[the Bethe-Salpeter equation for an X-ray absorption spectrum (on r²SCAN's bands)] Li2B3O4F3 (space group P212121): F K-edge XANES first-peak cross section (BSE) = 2.14 Mb
[the Bethe-Salpeter equation for an X-ray absorption spectrum (on r²SCAN's bands)] K5ThF9 (space group Cmc21) (remark: at one of F's 7 sites): F K-edge XANES first-peak cross section (BSE) = 0.99 Mb
[the Bethe-Salpeter equation for an X-ray absorption spectrum (on r²SCAN's bands)] RbIO2F2 (space group Pca21) (remark: at one of F's 2 sites): F K-edge XANES first-peak cross section (BSE) = 1.82 Mb
[the Bethe-Salpeter equation for an X-ray absorption spectrum (on r²SCAN's bands)] Na2Mg3F8 (space group C2/m) (remark: at one of F's 3 sites): F K-edge XANES first-peak cross section (BSE) = 1.36 Mb
[the Bethe-Salpeter equation for an X-ray absorption spectrum (on r²SCAN's bands)] Sn2OF5 (space group C2/m) (remark: at one of F's 4 sites): F K-edge XANES first-peak cross section (BSE) = 1.10 Mb
[the Bethe-Salpeter equation for an X-ray absorption spectrum (on r²SCAN's bands)] ZnNiF6 (space group R-3): F K-edge XANES first-peak cross section (BSE) = 1.75 Mb
[the Bethe-Salpeter equation for an X-ray absorption spectrum (on r²SCAN's bands)] K3SiF7 (space group P4/mbm) (remark: at one of F's 3 sites): F K-edge XANES first-peak cross section (BSE) = 2.09 Mb
[the Bethe-Salpeter equation for an X-ray absorption spectrum (on r²SCAN's bands)] cubic MoF6 (space group Im-3m): F K-edge XANES first-peak cross section (BSE) = 2.02 Mb
[the Bethe-Salpeter equation for an X-ray absorption spectrum (on r²SCAN's bands)] La2SeF4 (space group R-3m) (remark: at one of F's 2 sites): F K-edge XANES first-peak cross section (BSE) = 0.80 Mb
[the Bethe-Salpeter equation for an X-ray absorption spectrum (on r²SCAN's bands)] Ca2BiF (space group P4/nmm): F K-edge XANES first-peak cross section (BSE) = 1.52 Mb
[the Bethe-Salpeter equation for an X-ray absorption spectrum (on r²SCAN's bands)] ZnAlF5·2H2O (space group Imma) (remark: at one of F's 2 sites): F K-edge XANES first-peak cross section (BSE) = 0.89 Mb